{"formula": "α-cristobalite SiO2(101) surface with 4.9 single silanol groups per nm²", "case": "band of the O-H stretch of OH bonded to Ta (one mode per cell) at the reacting site after the step Ta-O-H* + HfCl4 → Ta-O-HfCl3* + HCl (earlier: TaCl5 binds at O-H and loses Cl as HCl, then H2O replaces the grafted group's Cl with OH, releasing HCl (four times)), supercell cross-section 1.6 nm²", "xc": "r²SCAN+rVV10", "remark": "such values missed their lab check in r2SCAN+rVV10; the product may have lower forms", "harmonic frequency [1/cm]": 3832, "Morse-corrected vibrational frequency [1/cm]": 3648, "harmonic vibrational frequency upon H-to-D isotopic substitution [1/cm]": 2792}